Simulation summary

- ZnCr2Te4 (space group Fd-3m): r²SCAN+rVV10 √⟨u²⟩ per Cartesian component for Zn at 0 K 0.048 Å, √⟨u²⟩ per Cartesian component for Cr at 0 K 0.043 Å, √⟨u²⟩ per Cartesian component for Te at 0 K 0.037 Å
- hexagonal Co3Ni (space group P63/mmc): r²SCAN √⟨u²⟩ per Cartesian component for Co at 0 K 0.038 Å, √⟨u²⟩ per Cartesian component for Ni at 0 K 0.038 Å
- herderite (CaBe(PO4)F): r²SCAN √⟨u²⟩ per Cartesian component for Ca at 0 K 0.048 Å, √⟨u²⟩ per Cartesian component for Be at 0 K 0.058 Å, √⟨u²⟩ per Cartesian component for P at 0 K 0.039 Å, √⟨u²⟩ per Cartesian component for O at 0 K 0.056 Å, √⟨u²⟩ per Cartesian component for F at 0 K 0.061 Å
- hexagonal BaAgAs (space group P63/mmc): r²SCAN+rVV10 √⟨u²⟩ per Cartesian component for Ba at 0 K 0.040 Å, √⟨u²⟩ per Cartesian component for Ag at 0 K 0.044 Å, √⟨u²⟩ per Cartesian component for As at 0 K 0.045 Å
- orthorhombic Tb3SbO7 (space group Cmcm): r²SCAN √⟨u²⟩ per Cartesian component for Tb at 0 K 0.032 Å, √⟨u²⟩ per Cartesian component for Sb at 0 K 0.027 Å, √⟨u²⟩ per Cartesian component for O at 0 K 0.056 Å
- LuCuO2 (space group P63/mmc): r²SCAN √⟨u²⟩ per Cartesian component for Lu at 0 K 0.032 Å, √⟨u²⟩ per Cartesian component for Cu at 0 K 0.051 Å, √⟨u²⟩ per Cartesian component for O at 0 K 0.053 Å
- AlTiO3 (space group P1): r²SCAN+U √⟨u²⟩ per Cartesian component for Al at 0 K 0.043 Å, √⟨u²⟩ per Cartesian component for Ti at 0 K 0.038 Å, √⟨u²⟩ per Cartesian component for O at 0 K 0.050 Å
- CuFeF6 (space group R-3): r²SCAN+U √⟨u²⟩ per Cartesian component for Cu at 0 K 0.037 Å, √⟨u²⟩ per Cartesian component for Fe at 0 K 0.039 Å, √⟨u²⟩ per Cartesian component for F at 0 K 0.062 Å
- monoclinic CaCu2Sn2 (space group C2/m): r²SCAN √⟨u²⟩ per Cartesian component for Ca at 0 K 0.058 Å, √⟨u²⟩ per Cartesian component for Cu at 0 K 0.046 Å, √⟨u²⟩ per Cartesian component for Sn at 0 K 0.039 Å
- monoclinic Sr2ZrSnO6 (space group P21/c): r²SCAN √⟨u²⟩ per Cartesian component for Sr at 0 K 0.041 Å, √⟨u²⟩ per Cartesian component for Zr at 0 K 0.031 Å, √⟨u²⟩ per Cartesian component for Sn at 0 K 0.028 Å, √⟨u²⟩ per Cartesian component for O at 0 K 0.059 Å
- trigonal Sc4V2O9 (space group P-3c1): r²SCAN+U √⟨u²⟩ per Cartesian component for Sc at 0 K 0.041 Å, √⟨u²⟩ per Cartesian component for V at 0 K 0.038 Å, √⟨u²⟩ per Cartesian component for O at 0 K 0.055 Å
- monoclinic InVF4 (space group C2/c): r²SCAN+U √⟨u²⟩ per Cartesian component for In at 0 K 0.053 Å, √⟨u²⟩ per Cartesian component for V at 0 K 0.040 Å, √⟨u²⟩ per Cartesian component for F at 0 K 0.068 Å
- trigonal YAgP2Se6 (space group P-31c): r²SCAN+rVV10 √⟨u²⟩ per Cartesian component for Ag at 0 K 0.073 Å, √⟨u²⟩ per Cartesian component for Y at 0 K 0.044 Å, √⟨u²⟩ per Cartesian component for P at 0 K 0.048 Å, √⟨u²⟩ per Cartesian component for Se at 0 K 0.048 Å
- cubic PtIn6Ge2O9 (space group Fm-3m): r²SCAN √⟨u²⟩ per Cartesian component for Pt at 0 K 0.029 Å, √⟨u²⟩ per Cartesian component for In at 0 K 0.036 Å, √⟨u²⟩ per Cartesian component for Ge at 0 K 0.035 Å, √⟨u²⟩ per Cartesian component for O at 0 K 0.057 Å
- defect chalcopyrite CdGa2Se4 (space group I-4): r²SCAN+rVV10 √⟨u²⟩ per Cartesian component for Cd at 0 K 0.045 Å, √⟨u²⟩ per Cartesian component for Ga at 0 K 0.045 Å, √⟨u²⟩ per Cartesian component for Se at 0 K 0.044 Å
- trigonal BaGe4O9 (space group P321): r²SCAN √⟨u²⟩ per Cartesian component for Ba at 0 K 0.040 Å, √⟨u²⟩ per Cartesian component for Ge at 0 K 0.035 Å, √⟨u²⟩ per Cartesian component for O at 0 K 0.057 Å
- Li5CrCl8 (space group Cmmm): r²SCAN+U √⟨u²⟩ per Cartesian component for Li at 0 K 0.105 Å, √⟨u²⟩ per Cartesian component for Cr at 0 K 0.045 Å, √⟨u²⟩ per Cartesian component for Cl at 0 K 0.059 Å
- monoclinic K3Pb2PaS6 (space group C2/m): r²SCAN+rVV10 √⟨u²⟩ per Cartesian component for K at 0 K 0.063 Å, √⟨u²⟩ per Cartesian component for Pb at 0 K 0.039 Å, √⟨u²⟩ per Cartesian component for Pa at 0 K 0.031 Å, √⟨u²⟩ per Cartesian component for S at 0 K 0.056 Å
- monoclinic SnGeO3 (space group C2/c): r²SCAN √⟨u²⟩ per Cartesian component for Sn at 0 K 0.038 Å, √⟨u²⟩ per Cartesian component for Ge at 0 K 0.036 Å, √⟨u²⟩ per Cartesian component for O at 0 K 0.064 Å
- rhombohedral In3CrO6 (space group R-3): r²SCAN+U √⟨u²⟩ per Cartesian component for In at 0 K 0.032 Å, √⟨u²⟩ per Cartesian component for Cr at 0 K 0.035 Å, √⟨u²⟩ per Cartesian component for O at 0 K 0.053 Å
- Sc3C4 (space group P4/mnc): r²SCAN √⟨u²⟩ per Cartesian component for Sc at 0 K 0.041 Å, √⟨u²⟩ per Cartesian component for C at 0 K 0.057 Å
- Sr2Ti4O9F2 (space group C2/m): r²SCAN √⟨u²⟩ per Cartesian component for Sr at 0 K 0.044 Å, √⟨u²⟩ per Cartesian component for Ti at 0 K 0.039 Å, √⟨u²⟩ per Cartesian component for O at 0 K 0.059 Å, √⟨u²⟩ per Cartesian component for F at 0 K 0.062 Å
- cubic antiperovskite Ca3SnO: r²SCAN √⟨u²⟩ per Cartesian component for Ca at 0 K 0.052 Å, √⟨u²⟩ per Cartesian component for Sn at 0 K 0.039 Å, √⟨u²⟩ per Cartesian component for O at 0 K 0.059 Å
- monoclinic CrPSe4 (space group C2/m): r²SCAN+rVV10 √⟨u²⟩ per Cartesian component for Cr at 0 K 0.044 Å, √⟨u²⟩ per Cartesian component for P at 0 K 0.047 Å, √⟨u²⟩ per Cartesian component for Se at 0 K 0.045 Å